La2Rh2Zn, (001) film, approximately 12 Å thick, indexed in the ordered unit cell, with Cu on the outermost Rh sites | DFT (PBEsol) | density of states within about 0.2 eV of the Fermi level: 0.754 states/eV per atom
Te12Th7 (P-6), neutral Te vacancy (VTe) (site 1 of 4), 38-atom host supercell | DFT (r2SCAN) | mean outward shift of the defect site's first shell of neighbours: -0.009 Å | largest shift of a host atom: 0.194 Å
Co9NbTa2(0001) surface (R-3m), d_slab = 12.3 Å | DFT (PBEsol) | net magnetic moment: 0.45 μB per atom
TiMoCo6 (P4/mmm), neutral Ti-on-Co antisite (next to 8 Co and 4 Ti), 32-atom cell, from the pure elements | DFT (r2SCAN) | formation energy: 0.12 eV
MnFe3Co2Ni4 (Pmm2) | SevenNet-0 (machine-learned potential) | formation energy: 0.00 eV per atom
Ag2Cl6Hf (P-31m), sheet, layer number N = 1 | HISS+SOC | ionization potential: 8.49 eV
BiBrSe, S on the Se site (SSe) in a sheet, substitution level 1/12 | DFT (PBEsol) (remark: doubtful) | ionization potential: 6.19 eV
ordered Zr0.75Ti0.25Se (Fdd2) | DFT (PBEsol) | formation energy: -1.34 eV per atom
ordered Cd0.5Hg0.5S0.625Te0.375 (Pm), Sb on the Cd site (SbCd) (site 1 of 4), substitution level 1/8 | optB88-vdW | calculated gap between filled and empty levels: 0.000 eV
GeSiTi (Fdd2) | WC | density of states within about 0.2 eV of the Fermi level: 0.371 states/eV per atom
C40 NbSi2(11-20) surface (P6422), d_slab = 4.0 Å | DFT (r2SCAN) | density of states within about 0.2 eV of the Fermi level: 0.549 states/eV per atom
AuCo2Si4 (R-3m) | DFT (r2SCAN) | lattice constant a: 3.677 Å | lattice constant c: 24.71 Å